Calculated properties

* CrCu4Sn (F-43m, no. 216): DFT-r2SCAN average Bader volume per Cr atom 12.5 Å^3, average Bader volume per Cu atom 12.7 Å^3, average Bader volume per Sn atom 19.6 Å^3
* ordered Rb1.5K0.5MgSn (Pm, no. 6): DFT-HSE06 calculated band-gap energy 0.44 eV
* C40H24F4N2O8Rh2 (P-1, no. 2): r2SCAN+rVV10 E_f -0.28 eV per atom
* KLiPaTe3 (Cmcm, no. 63): r2SCAN+rVV10 magnetic moment 0.00 μB/atom
* TlWBr3Cl3 (Cm, no. 8): DFT-HSE06 max abs(m) in W atomic spheres 0.59 μ_B
* La6CoIn2C (R-3, no. 148): DFT-r2SCAN nearest-neighbour La–C distance 2.61 Å, nearest-neighbour La–Co distance 2.74 Å, nearest-neighbour La–In distance 3.40 Å
* V2W3 (P-1, no. 2): DFT-r2SCAN average Bader volume per V atom 10.6 Å^3, average Bader volume per W atom 17.6 Å^3
* Ag6NiF8 (R-3, no. 148): r2SCAN+U shifted to the HSE06 gap calculated offset of the absorption onset above the band gap 0.49 eV, lowest photon energy with direct absorption coefficient α_dir ≥ 10 μm⁻¹ 4.07 eV, 589 nm absorption coefficient due to k-conserving transitions 0.00 per μm, ideal solar cell efficiency η (thickness L = 0.5 μm, direct absorption) 8.6 %
* BaCaPb (Pnma, no. 62): DFT-r2SCAN second-order elastic constant C11 50.4 GPa, second-order elastic constant C12 14.8 GPa, second-order elastic constant C13 16.3 GPa, second-order elastic constant C22 54.3 GPa, second-order elastic constant C23 20.9 GPa, second-order elastic constant C33 41.4 GPa
* HfAg2Zn9 (R-3m, no. 166): DFT-r2SCAN calculated band-gap energy 0.00 eV
* ScIr4B4 (P42/nmc): DFT-r2SCAN average Bader volume per Sc atom 10.4 Å^3, average Bader volume per Ir atom 16.6 Å^3, average Bader volume per B atom 6.9 Å^3
* SrFeTa2N4 (Cmcm): DFT-r2SCAN ρλ along the worst axis 164 ×10⁻¹⁶ Ω m²
* CaHf2WO8 (Cmmm, no. 65): DFT-r2SCAN electric field gradient (EFG) V_zz at calcium nuclei 4.69 ×10²¹ V/m², η of the EFG at Ca 0.88, magnitude of e²qQ/h at the Ca site 4.63 MHz, position of the highest-frequency peak in the calcium NQR spectrum 0.908 MHz, electric field gradient (EFG) V_zz at hafnium nuclei 18.5 ×10²¹ V/m², η of the EFG at Hf 0.49
* FeTiWO6 (P42nm, no. 102): r2SCAN+U V/N 11.0 Å^3/atom
* InGaSeS (P3m1): r2SCAN+rVV10 CBM effective mass 0.18 m0
* Ba3Sr2Au4 (C2/m, no. 12): DFT-r2SCAN unscreened free-electron (Drude) plasma energy 2.56 eV, lowest bare plasma energy over all polarisations 2.42 eV, lowest plasmon excitation energy 3.11 eV, above-plasmon transparency window width 0.49 eV, localized surface plasmon resonance quality factor −ε_1/ε_2 at 633 nm 1.1, opaque-surface solar absorptance α_sol 36 %
* Zr2Nb4In3C3 (C2/c, no. 15): DFT-r2SCAN E_f -0.64 eV per atom
* NaPu(CO3)2 (Pmc21, no. 26): DFT-HSE06 calculated band-gap energy 3.33 eV
* ordered PdSn0.5Si0.5 (Pmc21, no. 26): DFT-r2SCAN nearest-neighbour Pd–Si distance 2.37 Å, nearest-neighbour Pd–Sn distance 2.64 Å
* RbPbInCl6 (P-31c, no. 163): r2SCAN + SOC energy separation of the spin-split valence bands 0.00 meV, valence-band linear Rashba/Dresselhaus spin-splitting coefficient 0.00 eV Å, spin splitting Δ_CB 0.00 meV, conduction-band spin-splitting coefficient α 0.00 eV Å
* Hf4CN3 (R-3m, no. 166): DFT-r2SCAN V/N 11.8 Å^3/atom
* FeHP2O7 (P21/c, no. 14): r2SCAN+U average Bader charge of Fe 2.08 e, average Bader charge of H 0.68 e, average Bader charge of P 3.90 e, average Bader charge of O -1.51 e
* BaPt2Zn2 (I4/mmm, no. 139): DFT-r2SCAN wavelength of the dip in R(λ) 430 nm, minimum reflectance of the dip 45 %
* Ba2ScCl7 (P21, no. 4): r2SCAN+rVV10 conduction-band density-of-states effective mass 4.8 m0, N_C (300 K) 2.6e+20 cm⁻³, spacing of the two lowest CBs 0.00 eV, effective hole mass 6.8 m0, m_h* (DOS) 4.5 m0, valence-band effective DOS at 300 K 2.4e+20 cm⁻³